Relaxed structures from a DFT study of a vacancy of Cd next to a vacancy of Cd in CdTe (F-43m)

They can include metastable forms and reference structures, such as a clean host or a free molecule. Learned potentials proposed many of the starting structures, and made any amorphous part.

A periodic cell (Cd126Te128, charge -2), relaxed in r2SCAN:
254
Lattice="-13.1149 13.1149 13.1149 13.1149 -13.1149 13.1149 13.1149 13.1149 -13.1149" pbc="T T T"
Te 14.753 11.462 -11.463
Cd 13.138 9.802 -9.802
Cd 9.876 13.109 -9.82
Te 11.494 11.459 -8.176
Te 8.247 14.749 -8.165
Te 14.734 8.146 -8.147
Cd 19.653 6.558 -6.558
Cd 6.601 6.538 -6.539
Cd 9.863 9.796 -6.531
Cd 16.384 9.801 -6.543
Cd 13.194 6.427 -6.428
Te 8.182 11.475 -4.953
Te 8.228 4.915 -4.915
Te 21.282 4.905 -4.906
Te 11.465 8.143 -4.902
Te 18.011 8.161 -4.892
Te 14.75 11.453 -4.898
Te 14.577 4.716 -4.717
Cd 16.273 6.455 -3.377
Cd 6.618 3.267 -3.268
Cd 19.61 3.263 -3.264
Cd 3.299 6.574 -3.287
Cd 6.583 9.816 -3.286
Cd 13.104 9.773 -3.273
Cd 3.291 13.115 -3.276
Cd 9.826 13.097 -3.291
Cd 6.551 16.389 -3.294
Cd 9.939 6.424 -3.159
Te 11.626 4.713 -1.775
Te 21.361 1.67 -1.67
Te 4.925 4.926 -1.657
Te 8.213 8.171 -1.661
Te 1.646 1.646 -1.647
Te 8.239 1.644 -1.645
Te 17.924 4.844 -1.626
Te 14.743 8.15 -1.638
Te 4.934 11.469 -1.65
Te 11.463 11.46 -1.649
Te 8.197 14.755 -1.649
Te 4.905 18.019 -1.647
Te 1.642 21.301 -1.644
Te 14.744 0.973 -0.974
Cd 13.014 6.43 -0.104
Cd 0.019 -0.002 0.001
Cd 6.595 0.034 -0.035
Cd 19.772 0.008 -0.009
Cd 3.294 3.294 -0.007
Cd 9.975 3.297 -0.011
Cd 19.595 6.488 -0.031
Cd 0.013 6.577 0.001
Cd 6.573 6.557 0
Cd 9.834 9.803 0
Cd 16.367 9.796 -0.029
Cd 3.281 9.853 0.007
Cd 6.561 13.114 0.003
Cd 13.092 13.101 -0.005
Cd 3.268 16.386 0.01
Cd 0.018 19.655 0.011
Cd 6.533 19.676 -0.004
Cd 16.381 3.105 0.064
Te 14.819 -1.013 1.012
Te 11.563 1.517 1.476
Te 8.173 -1.636 1.635
Te -1.621 1.646 1.64
Te 4.913 1.639 1.631
Te 1.646 4.932 1.64
Te 8.203 4.899 1.61
Te 14.729 4.863 1.604
Te -1.615 8.23 1.639
Te 4.918 8.207 1.638
Te 11.488 8.16 1.612
Te 18.02 8.177 1.628
Te 1.641 11.493 1.643
Te 8.197 11.468 1.639
Te 14.756 11.471 1.621
Te 4.912 14.743 1.643
Te 11.456 14.754 1.641
Te 8.165 18.014 1.634
Te 21.363 -1.654 1.653
Te 18.255 1.71 1.669
Te -1.651 14.763 1.654
Te 1.635 18.012 1.661
Te -1.62 21.29 1.655
Te 4.897 21.299 1.653
Cd 16.44 0.105 3.099
Cd 9.818 0.166 3.122
Cd 12.975 3.21 3.155
Cd 9.821 6.542 3.247
Cd 16.356 6.5 3.219
Cd 13.116 9.804 3.237
Cd 6.548 -3.266 3.266
Cd 19.675 -3.273 3.272
Cd 3.285 0.004 3.277
Cd 0.011 3.291 3.287
Cd 6.56 3.296 3.255
Cd 19.797 3.367 3.349
Cd -3.25 6.598 3.283
Cd 3.273 6.586 3.29
Cd 6.544 9.85 3.295
Cd 0.001 9.877 3.31
Cd -3.281 13.115 3.312
Cd 3.252 13.143 3.318
Cd 9.809 13.117 3.294
Cd -0.011 16.387 3.341
Cd 6.53 16.385 3.303
Cd -3.252 19.645 3.319
Cd 3.269 19.657 3.313
Cd 12.686 -3.572 3.571
Te 17.973 -1.599 4.824
Te 14.755 1.646 4.825
Te 8.19 -4.915 4.914
Te 14.763 -4.89 4.889
Te 21.309 -4.91 4.909
Te 4.897 -1.653 4.93
Te 11.393 -1.536 4.913
Te 1.642 1.643 4.928
Te 8.167 1.641 4.918
Te -1.63 4.933 4.925
Te 4.908 4.921 4.912
Te 11.471 4.912 4.894
Te 18.036 4.932 4.917
Te -4.916 8.207 4.919
Te 1.644 8.224 4.938
Te 8.198 8.195 4.907
Te 14.759 8.176 4.89
Te 4.905 11.486 4.937
Te 11.5 11.476 4.884
Te -4.902 14.775 4.943
Te -1.627 11.503 4.954
Te 8.166 14.744 4.95
Te 1.628 14.752 4.965
Te -1.65 18.016 4.971
Te 4.896 18.006 4.953
Cd 16.408 -3.222 6.549
Cd 13.173 0.026 6.515
Cd 19.642 -0.011 6.511
Cd 16.377 3.249 6.502
Cd 9.83 3.282 6.525
Cd 13.112 6.54 6.526
Cd 6.555 6.556 6.544
Cd 9.865 9.831 6.516
Cd 16.388 9.824 6.528
Cd 13.115 -6.553 6.552
Cd 9.804 -3.243 6.557
Cd 0.018 -0.012 6.574
Cd 6.533 0.003 6.553
Cd -3.246 3.288 6.589
Cd 3.273 3.296 6.57
Cd -6.56 6.57 6.558
Cd -0.003 6.588 6.574
Cd -3.294 9.868 6.573
Cd 3.241 9.895 6.615
Cd -6.542 13.114 6.557
Cd 6.48 13.146 6.626
Cd 9.816 16.405 6.559
Cd -0.101 13.219 6.684
Cd -3.176 16.273 6.69
Cd 3.159 16.492 6.659
Te 8.245 11.494 8.146
Te 14.766 -8.179 8.179
Te 11.459 -4.906 8.177
Te 18.033 -4.901 8.161
Te 8.165 -1.635 8.215
Te 14.746 -1.632 8.197
Te -1.618 1.637 8.22
Te 4.905 1.646 8.211
Te 11.481 1.631 8.163
Te 18.025 1.635 8.173
Te -4.917 4.923 8.199
Te 1.643 4.944 8.214
Te 8.198 4.915 8.191
Te 14.757 4.9 8.17
Te -1.644 8.22 8.203
Te 4.921 8.197 8.182
Te 11.485 8.189 8.182
Te 18.023 8.203 8.193
Te -4.911 11.505 8.215
Te -8.19 14.771 8.189
Te 1.614 11.51 8.252
Te 4.809 14.741 8.27
Te -1.488 14.89 8.401
Cd 6.682 9.765 9.747
Cd 13.129 -9.826 9.825
Cd 9.816 -6.559 9.824
Cd 6.53 -3.303 9.844
Cd 13.097 -3.278 9.835
Cd 3.268 -0.011 9.843
Cd 9.837 0.011 9.822
Cd 6.551 3.293 9.841
Cd 13.121 3.26 9.814
Cd 9.869 6.526 9.826
Cd 16.388 6.545 9.818
Cd -3.285 6.589 9.832
Cd 13.126 9.828 9.823
Cd -6.555 9.859 9.818
Cd -9.821 13.121 9.82
Cd -3.14 13.126 9.817
Cd 9.865 13.12 9.819
Cd 0.006 3.3 9.854
Cd 3.262 6.612 9.865
Cd -0.14 9.959 9.905
Cd 3.266 13.051 10.009
Te 5.14 11.446 11.404
Te 11.496 -8.173 11.46
Te 8.166 -4.951 11.485
Te 14.762 -4.901 11.464
Te 4.912 -1.643 11.486
Te 11.456 -1.641 11.475
Te 1.634 1.64 11.489
Te 8.197 1.648 11.474
Te 14.749 1.626 11.474
Te 4.91 4.941 11.48
Te 11.497 4.895 11.477
Te -1.634 4.951 11.484
Te -4.948 8.196 11.473
Te 8.246 8.164 11.48
Te 1.64 8.289 11.468
Te -8.202 11.484 11.475
Te 11.493 11.474 11.469
Te -1.551 11.638 11.597
Cd -3.297 9.993 12.948
Cd 3.326 10.015 13.009
Cd 9.865 -9.819 13.109
Cd 9.809 -3.294 13.112
Cd 6.561 -0.004 13.115
Cd 13.092 0.005 13.128
Cd -3.277 3.292 13.103
Cd 3.291 3.276 13.114
Cd 9.826 3.29 13.132
Cd 0.059 6.599 13.089
Cd 6.527 6.603 13.125
Cd -9.83 9.837 13.11
Cd 9.876 9.819 13.12
Te 8.245 -8.147 14.735
Te 1.631 4.917 14.746
Te -1.722 8.201 14.65
Te 4.858 8.29 14.714
Te 8.197 -1.639 14.761
Te 4.934 1.649 14.76
Te 8.182 4.952 14.754
Cd 3.293 6.565 16.337
Cd 6.544 -3.295 16.379
Cd 3.281 -0.007 16.376
Cd -0.017 3.279 16.392
Cd 6.583 3.285 16.413
Cd -3.311 6.558 16.357
Te 4.918 -1.638 18.023
Te 1.647 1.65 18.015
Te -1.656 4.937 18.021
Te 4.918 4.953 18.015
Cd 0.013 -0.001 19.652
Cd 3.299 3.286 19.655
Te 1.646 -1.641 21.297
Te -1.619 1.654 21.287

A periodic cell (Cd126Te128, charge -2), relaxed in HSE06:
254
Lattice="-13.1276 13.1276 13.1276 13.1276 -13.1276 13.1276 13.1276 13.1276 -13.1276" pbc="T T T"
Cd 9.987 13.119 -9.83
Te 14.603 8.385 -8.385
Te 11.622 11.359 -8.389
Te 8.234 8.207 -8.207
Cd 13.205 6.681 -6.681
Cd 16.294 9.751 -6.662
Cd 9.94 9.962 -6.685
Cd 13.029 13.027 -6.686
Cd 6.605 6.582 -6.583
Cd 19.671 6.565 -6.565
Cd 6.581 13.131 -6.566
Cd 9.831 16.379 -6.578
Te 14.754 4.964 -4.965
Te 11.478 8.22 -4.971
Te 14.758 11.488 -4.967
Te 11.498 14.746 -4.955
Te 8.203 4.915 -4.915
Te 21.325 4.921 -4.921
Te 4.922 8.171 -4.906
Te 8.216 11.47 -4.942
Te 4.924 14.769 -4.913
Te 8.207 18.042 -4.924
Te 4.927 21.32 -4.923
Cd 6.567 3.277 -3.278
Cd 13.151 3.312 -3.312
Cd 19.688 3.267 -3.268
Cd 9.872 6.59 -3.32
Cd 16.404 6.576 -3.313
Cd 6.585 9.841 -3.299
Cd 13.118 9.851 -3.341
Cd 3.285 13.136 -3.266
Cd 9.844 13.129 -3.313
Cd 6.552 16.426 -3.269
Cd 3.295 6.556 -3.227
Cd 3.246 19.746 -3.226
Te 8.257 1.657 -1.657
Te 14.77 1.652 -1.653
Te 11.506 4.943 -1.657
Te 18.036 4.932 -1.652
Te 14.766 8.222 -1.661
Te 11.477 11.48 -1.655
Te 21.314 1.634 -1.635
Te 4.867 4.835 -1.602
Te 1.634 8.207 -1.634
Te 8.192 8.175 -1.642
Te 4.936 11.478 -1.645
Te 1.643 14.773 -1.626
Te 8.204 14.77 -1.647
Te 4.911 18.069 -1.631
Te 1.618 21.385 -1.609
Te 1.738 0.999 -0.999
Cd 6.668 -0.007 0.007
Cd 13.147 0.002 -0.002
Cd 19.729 -0.036 0.035
Cd 9.886 3.298 -0.006
Cd 16.418 3.279 0.005
Cd 0.054 6.525 0.02
Cd 6.538 6.524 -0.011
Cd 13.146 6.58 -0.011
Cd 19.674 6.556 0.006
Cd 3.293 9.849 0.002
Cd 9.838 9.837 -0.017
Cd 16.401 9.85 -0.01
Cd 6.567 13.132 0
Cd 13.109 13.123 -0.014
Cd 3.255 16.449 0.026
Cd 9.822 16.423 0.002
Cd 6.493 19.756 0.028
Cd 3.338 3.11 0.112
Cd -0.099 19.813 0.101
Cd 22.967 3.125 0.16
Te 1.667 -0.967 0.967
Te 24.709 1.487 1.526
Te 14.779 -1.646 1.645
Te 21.376 -1.645 1.645
Te 11.506 1.643 1.646
Te 18.049 1.634 1.642
Te 1.644 4.839 1.643
Te 14.773 4.933 1.644
Te 21.311 4.92 1.642
Te 8.255 4.956 1.635
Te -1.634 8.173 1.632
Te 4.917 8.183 1.637
Te 11.507 8.227 1.638
Te 1.638 11.486 1.63
Te 8.206 11.479 1.642
Te 4.916 14.772 1.63
Te 11.471 14.77 1.64
Te 1.63 18.094 1.639
Te 4.824 21.402 1.628
Te 8.257 -1.669 1.669
Te 5.147 1.669 1.71
Te -1.506 21.516 1.768
Cd 3.28 0.071 3.123
Cd -0.131 3.168 3.214
Cd 6.506 -3.265 3.265
Cd 13.142 -3.287 3.287
Cd 19.754 -3.27 3.27
Cd 9.875 -0.003 3.298
Cd 16.427 -0.006 3.298
Cd 13.14 3.29 3.293
Cd 19.698 3.262 3.299
Cd -3.287 6.533 3.286
Cd 3.267 6.513 3.254
Cd 9.879 6.594 3.291
Cd 16.406 6.576 3.299
Cd 0.006 9.826 3.265
Cd 6.56 9.833 3.277
Cd 13.134 9.863 3.301
Cd -3.29 13.144 3.291
Cd 3.274 13.138 3.277
Cd 9.849 13.117 3.293
Cd 6.536 16.434 3.272
Cd -0.009 16.469 3.277
Cd 6.686 3.353 3.365
Cd 3.167 19.789 3.376
Te 8.177 -4.91 4.91
Te 14.783 -4.933 4.932
Te 11.507 -1.654 4.944
Te 18.06 -1.656 4.93
Te 4.823 -1.628 4.853
Te 1.618 1.609 4.87
Te 14.776 1.643 4.936
Te 21.34 1.616 4.905
Te -1.645 4.903 4.918
Te 4.927 4.922 4.935
Te 11.497 4.93 4.936
Te 18.042 4.918 4.925
Te -4.921 8.2 4.92
Te 1.645 8.181 4.905
Te 8.206 8.207 4.927
Te 14.772 8.222 4.947
Te -1.62 11.489 4.901
Te 4.913 11.481 4.91
Te 1.639 14.789 4.905
Te 8.173 14.762 4.901
Te -1.65 18.098 4.908
Te 4.903 18.082 4.898
Te 8.251 1.624 4.968
Te 11.493 11.495 4.954
Te -4.936 14.769 4.953
Cd 6.493 -0.028 6.499
Cd 3.246 3.225 6.509
Cd -0.002 6.535 6.547
Cd -3.249 9.837 6.533
Cd 0.018 13.138 6.548
Cd -3.256 16.448 6.538
Cd 13.125 -6.555 6.554
Cd 9.826 -3.29 6.56
Cd 16.432 -3.287 6.579
Cd 13.141 0.002 6.581
Cd 9.873 3.286 6.601
Cd 16.406 3.294 6.59
Cd 6.562 6.565 6.575
Cd 13.126 6.58 6.592
Cd 19.689 6.552 6.563
Cd 3.278 9.829 6.551
Cd 9.841 9.841 6.594
Cd -6.589 13.139 6.604
Cd 6.546 13.121 6.571
Cd 3.277 16.44 6.552
Cd 9.807 16.379 6.554
Te 14.776 -8.219 8.219
Te 4.903 -4.899 8.173
Te 11.471 -4.937 8.213
Te 8.177 -1.631 8.175
Te 14.778 -1.65 8.22
Te 4.911 1.631 8.186
Te 11.51 1.64 8.234
Te 1.646 4.897 8.185
Te 8.207 4.923 8.213
Te 14.774 4.942 8.23
Te -1.63 8.191 8.198
Te 4.914 8.202 8.209
Te 11.482 8.209 8.225
Te -4.873 11.493 8.172
Te 1.646 11.483 8.194
Te 8.183 11.486 8.207
Te 11.403 14.679 8.201
Te -1.622 14.784 8.185
Te 4.908 14.78 8.195
Te -8.26 14.73 8.293
Cd 12.693 -9.531 9.53
Cd 6.536 -3.272 9.822
Cd 13.113 -3.281 9.845
Cd 3.255 -0.027 9.806
Cd 9.822 -0.002 9.832
Cd 0 3.246 9.816
Cd 6.552 3.269 9.829
Cd -3.255 6.527 9.842
Cd 3.279 6.537 9.833
Cd -6.442 9.762 9.775
Cd 0.013 9.834 9.837
Cd -3.242 13.134 9.829
Cd 3.29 13.122 9.848
Cd 9.807 -6.554 9.876
Cd 13.127 3.312 9.882
Cd 9.831 6.578 9.876
Cd 6.57 9.829 9.865
Cd 12.996 9.913 9.959
Cd -9.79 13.015 10.018
Cd 9.84 12.968 10.002
Te 8.173 -4.902 11.493
Te 4.916 -1.63 11.483
Te 11.471 -1.641 11.485
Te 1.643 1.626 11.482
Te 8.204 1.646 11.485
Te -1.618 4.894 11.488
Te 4.924 4.913 11.486
Te 11.498 4.955 11.509
Te -4.876 8.159 11.503
Te 1.649 8.192 11.484
Te 8.212 8.222 11.512
Te -7.98 11.417 11.458
Te -1.622 11.481 11.485
Te 4.921 11.485 11.494
Te 11.404 -8.201 11.576
Te 11.581 11.601 11.641
Cd 9.849 -3.294 13.138
Cd 6.567 0 13.123
Cd 13.109 0.013 13.132
Cd 3.285 3.266 13.119
Cd 9.844 3.313 13.126
Cd 0.014 6.547 13.126
Cd 6.581 6.566 13.124
Cd -3.253 9.829 13.13
Cd 3.299 9.83 13.133
Cd 9.987 9.829 13.136
Cd -9.847 10.004 13.056
Te 4.913 -4.911 14.774
Te 1.638 -1.63 14.769
Te 8.206 -1.642 14.776
Te 4.935 1.645 14.777
Te 11.477 1.655 14.775
Te 1.65 4.908 14.777
Te 8.216 4.942 14.785
Te -4.951 4.953 14.759
Te -1.621 8.184 14.781
Te 4.933 8.197 14.784
Cd 9.94 6.685 16.293
Cd 6.56 -3.277 16.422
Cd 3.293 -0.002 16.407
Cd -0.014 3.282 16.408
Cd 6.585 3.299 16.414
Cd 3.304 6.548 16.415
Cd -3.301 6.568 16.417
Te 1.634 1.634 18.048
Te 4.917 -1.637 18.072
Te -1.657 4.914 18.064
Te 4.922 4.905 18.084
Cd 3.267 -3.255 19.742
Cd 0.054 -0.021 19.73
Cd 3.295 3.227 19.699
Te 1.644 -1.643 21.416

A periodic cell (Cd126Te128, charge -3, net moment 1 μB), relaxed in r2SCAN:
254
Lattice="-13.1149 13.1149 13.1149 13.1149 -13.1149 13.1149 13.1149 13.1149 -13.1149" pbc="T T T"
Te 11.628 14.574 -11.606
Te 14.528 11.483 -11.483
Cd 10.012 13.119 -9.834
Te 14.612 8.414 -8.414
Te 11.628 11.346 -8.379
Te 8.237 8.206 -8.206
Te 8.225 14.728 -8.224
Cd 13.203 6.704 -6.704
Cd 16.304 9.743 -6.652
Cd 9.935 9.961 -6.681
Cd 13.021 13.033 -6.677
Cd 6.595 6.587 -6.587
Cd 19.666 6.55 -6.55
Cd 6.586 13.121 -6.575
Cd 9.833 16.375 -6.578
Te 14.731 4.972 -4.972
Te 11.478 8.217 -4.975
Te 8.199 4.922 -4.922
Te 4.92 8.185 -4.92
Te 8.213 11.464 -4.94
Te 11.487 14.74 -4.942
Te 4.924 14.752 -4.924
Te 4.914 21.312 -4.913
Cd 19.711 3.25 -3.25
Cd 6.549 3.286 -3.286
Cd 13.127 3.315 -3.316
Cd 9.866 6.588 -3.327
Cd 16.395 6.555 -3.304
Cd 6.574 9.837 -3.3
Cd 13.119 9.842 -3.341
Cd 3.282 13.122 -3.277
Cd 9.839 13.117 -3.308
Cd 6.552 16.403 -3.276
Cd 3.245 19.716 -3.237
Te 14.753 1.657 -1.658
Te 11.473 4.927 -1.653
Te 18.035 4.918 -1.653
Te 14.751 8.203 -1.658
Te 11.48 11.471 -1.656
Te 8.184 1.635 -1.635
Te 21.354 1.632 -1.632
Te 4.903 4.897 -1.627
Te 1.637 8.18 -1.634
Te 8.201 8.187 -1.648
Te 4.924 11.47 -1.645
Te 1.645 14.762 -1.634
Te 8.2 14.753 -1.644
Te 4.913 18.04 -1.64
Te 1.624 21.337 -1.615
Te 1.5 1.421 -1.421
Cd 3.189 3.187 -0.093
Cd 6.511 -0.005 0.004
Cd 13.125 0.008 -0.009
Cd 19.752 -0.02 0.02
Cd 9.831 3.282 -0.015
Cd 16.412 3.274 -0.001
Cd 0.005 6.497 0.005
Cd 6.55 6.545 -0.012
Cd 19.689 6.537 -0.001
Cd 13.12 6.564 -0.014
Cd 3.277 9.828 -0.007
Cd 9.839 9.838 -0.016
Cd 16.392 9.83 -0.011
Cd -0.004 13.127 0.004
Cd 6.556 13.119 -0.001
Cd 13.111 13.111 -0.013
Cd 3.259 16.432 0.026
Cd 6.523 19.703 0.015
Cd 23.049 3.158 0.124
Te 8.188 -1.639 1.639
Te 14.758 -1.639 1.638
Te 21.382 -1.639 1.638
Te 4.879 1.628 1.639
Te 11.477 1.643 1.635
Te 18.049 1.632 1.629
Te 1.637 4.872 1.643
Te 8.189 4.908 1.642
Te 14.758 4.92 1.633
Te 21.327 4.898 1.627
Te -1.635 8.181 1.634
Te 4.918 8.191 1.64
Te 11.476 8.198 1.637
Te 1.641 11.476 1.639
Te 8.201 11.476 1.638
Te -1.635 14.771 1.643
Te 4.918 14.762 1.638
Te 1.637 18.08 1.636
Te 4.877 21.325 1.638
Te -1.486 21.493 1.768
Cd 3.175 -0.098 3.177
Cd -0.095 3.16 3.196
Cd 6.512 -3.274 3.273
Cd 13.125 -3.286 3.286
Cd 19.751 -3.256 3.256
Cd 9.829 -0.004 3.273
Cd 16.418 0 3.276
Cd 6.524 3.249 3.263
Cd 13.118 3.283 3.279
Cd 19.701 3.263 3.283
Cd -3.276 6.53 3.28
Cd 3.258 6.521 3.252
Cd 9.83 6.554 3.275
Cd 16.397 6.56 3.284
Cd -0.004 9.825 3.273
Cd 6.556 9.834 3.278
Cd 13.111 9.841 3.289
Cd -3.276 13.13 3.277
Cd 3.277 13.126 3.284
Cd 9.839 13.114 3.293
Cd 6.551 16.407 3.29
Cd 0.004 16.456 3.273
Cd 3.189 19.767 3.372
Te 8.185 -4.913 4.913
Te 14.753 -4.935 4.935
Te 4.877 -1.638 4.905
Te 11.477 -1.642 4.919
Te 18.049 -1.647 4.909
Te 1.624 1.615 4.893
Te 8.195 1.638 4.916
Te 14.76 1.639 4.916
Te -1.628 4.896 4.903
Te 4.914 4.912 4.917
Te 11.48 4.923 4.922
Te 18.039 4.914 4.913
Te -4.915 8.193 4.915
Te 1.645 8.191 4.912
Te 8.2 8.199 4.921
Te 14.76 8.203 4.924
Te -1.639 11.477 4.917
Te 4.924 11.483 4.922
Te 11.48 11.481 4.933
Te -4.914 14.763 4.928
Te 1.636 14.773 4.912
Te 8.202 14.765 4.926
Te -1.637 18.089 4.898
Te 4.904 18.055 4.904
Cd 6.523 -0.015 6.527
Cd 3.245 3.237 6.513
Cd -0.005 6.536 6.539
Cd -3.249 16.442 6.527
Cd 13.129 -6.594 6.594
Cd 9.832 -3.292 6.559
Cd 16.412 -3.277 6.55
Cd 13.118 0.002 6.56
Cd 9.831 3.279 6.557
Cd 16.395 3.288 6.565
Cd 6.552 6.55 6.553
Cd -6.563 6.561 6.565
Cd 13.109 6.576 6.579
Cd -3.285 9.839 6.561
Cd 3.283 9.831 6.554
Cd 9.839 9.835 6.585
Cd -6.565 13.126 6.57
Cd 0.005 13.129 6.551
Cd 6.574 13.116 6.577
Cd 3.28 16.419 6.56
Te 1.637 -1.636 8.15
Te 8.201 -8.2 8.2
Te 4.904 -4.905 8.174
Te 11.475 -4.93 8.204
Te 8.19 -1.636 8.185
Te 14.759 -1.643 8.198
Te 4.913 1.64 8.189
Te 11.481 1.645 8.201
Te -4.914 4.915 8.192
Te 1.645 4.91 8.187
Te 8.2 4.923 8.2
Te 14.76 4.927 8.204
Te -1.635 8.193 8.191
Te 4.925 8.201 8.201
Te 11.487 8.212 8.219
Te -4.926 11.473 8.206
Te 1.644 11.481 8.194
Te 8.212 11.488 8.217
Te 14.752 11.471 8.242
Te -8.212 14.742 8.218
Te -1.641 14.768 8.187
Te 4.921 14.768 8.197
Te 14.73 -8.251 8.251
Te 11.479 14.734 8.251
Cd 16.394 -6.581 9.831
Cd 6.551 -3.29 9.823
Cd 13.121 -3.291 9.842
Cd 3.259 -0.026 9.798
Cd 9.831 -0.001 9.831
Cd -0.006 3.261 9.812
Cd 6.552 3.276 9.827
Cd 3.28 6.55 9.827
Cd -3.284 6.558 9.835
Cd 0.003 9.836 9.832
Cd -3.284 13.129 9.832
Cd 3.297 13.116 9.841
Cd 9.868 -6.605 9.865
Cd 13.109 3.302 9.854
Cd 9.833 6.577 9.855
Cd 6.586 9.832 9.852
Cd -6.591 9.851 9.865
Cd -9.925 13.207 9.928
Cd 13.203 -9.986 9.985
Cd 13.02 9.918 9.955
Cd 9.935 12.991 9.957
Te 11.479 -8.252 11.495
Te 8.202 -4.926 11.464
Te 4.918 -1.638 11.468
Te 11.476 -1.639 11.475
Te 1.645 1.634 11.467
Te 8.2 1.644 11.476
Te -1.634 4.914 11.47
Te 4.925 4.923 11.478
Te 11.487 4.942 11.49
Te -4.92 8.198 11.477
Te 1.646 8.199 11.476
Te 8.225 8.224 11.501
Te -8.236 11.475 11.486
Te -1.638 11.48 11.472
Te 4.935 11.486 11.482
Te 11.628 11.606 11.655
Cd 9.839 -3.293 13.115
Cd 6.556 0.001 13.11
Cd -3.284 3.284 13.116
Cd 3.282 3.277 13.108
Cd 9.839 3.308 13.113
Cd 0.003 6.555 13.113
Cd 6.586 6.574 13.109
Cd -3.286 9.842 13.119
Cd 3.303 9.838 13.115
Cd 10.012 9.833 13.111
Cd 13.021 6.677 13.197
Cd -9.94 9.937 13.213
Te 4.924 -4.922 14.746
Te 1.641 -1.639 14.753
Te 8.201 -1.639 14.753
Te -1.638 1.64 14.754
Te 4.924 1.644 14.76
Te -4.925 4.929 14.75
Te 1.644 4.917 14.758
Te 8.213 4.94 14.766
Te -1.638 8.195 14.757
Te 4.934 8.206 14.762
Cd 9.935 6.681 16.269
Cd 6.556 -3.278 16.396
Cd 3.277 0.007 16.402
Cd 0.006 3.273 16.406
Cd 6.574 3.3 16.393
Cd -3.283 6.555 16.406
Cd 3.297 6.564 16.392
Te 4.918 -1.64 18.038
Te 1.637 1.634 18.05
Te -1.64 4.91 18.044
Te 4.92 4.92 18.044
Cd 3.258 -3.252 19.708
Cd 0.006 -0.005 19.732
Cd -3.247 3.25 19.719
Cd 3.28 3.283 19.696
